Simulation summary

Within r2SCAN, tetragonal ordered HgS0.75Te0.25 (P-4m2) (remark: without LO-TO splitting) is found to have a top optical phonon of 251 cm⁻¹.

Within PBEsol, cubic Zr-Ni-Cu-Zn compound ZrNiCuZn (F-43m) is found to have an energy of formation of -0.3 eV per atom.

TiCo4Ag3 (I4/mmm) was studied in optB88-vdW, where its net moment equals 0.6 μB per atom.

Within r2SCANh, rhombohedral Ca2LaNbO6 (calcium lanthanum niobium oxide) (R3) ((0001) in-plane biaxial strain of +1%) is found to have a calculated smallest direct gap of 5.144 eV.